Computed values

According to the RPA on the spins' coupling (on r2SCAN+U's orbitals), Fe9F31 in P1 has a lead of parallel spins by the RPA of -99 meV per magnetic atom. At the RPBE against the same mixture relaxed again level, Ti5B8N in R-3m (compare: mixture) shows an energy in RPBE above the mixture of its competing phases of 28 meV per atom.